Calculated properties

| Crystal | Symmetry | System | Functional | Remark | Formation energy [eV] |
|---|---|---|---|---|---|
| Mo2CrPtN (molybdenum chromium platinum nitride) | P4/mmm | neutral Cr(Mo) defect, 30-site supercell, all Δμ = 0 relative to the elemental phases | r2SCAN meta-GGA | doubtful | -0.3 |
| intermetallic TiWRu3Co3 | P4mm | neutral Vac(Ti) defect, 32-site supercell, all Δμ = 0 relative to the elemental phases | r2SCAN meta-GGA | - | 4.3 |
| Y2VIr3 | R-3m | neutral Ir vacancy, 24-atom cell, from the pure elements | mBEEF | doubtful: it includes the strain energy of another functional's geometry | 3.5 |
| TlIO3 | R3m | neutral Vac(I) defect, 45-site supercell, all Δμ = 0 relative to the elemental phases | r2SCAN+rVV10 | - | 5.4 |
| Au6Cu | P4/mmm | neutral Au vacancy (10-fold site), 28-atom cell, Cu-rich | r2SCAN meta-GGA | - | 0.9 |
| Hf4Bi2AsP | P-3m1 | neutral P interstitial, 32-atom cell, from the pure elements | DFT (PBEsol) | - | 2.4 |
| KCu3Se2 (potassium copper selenide) | C2/m | neutral Vac(Se) defect (6-fold site), 36-site supercell, all Δμ = 0 relative to the elemental phases | rVV10 | doubtful: it includes the strain energy of another functional's geometry | 1.9 |
| LaTa4O12 (lanthanum tantalum oxide) | Im-3m | neutral Vac(O) defect, 34-site supercell, all Δμ = 0 relative to the elemental phases | HSE06 hybrid DFT | doubtful: it includes the strain energy of another functional's geometry | -1.1 |